Calculations on neutral C in an interstitial position (C_i) in CaMgGe2Si2 in R3m (vs. pure elements, 24 atoms/cell) with r²SCAN yield a formation enthalpy of 1.81 eV.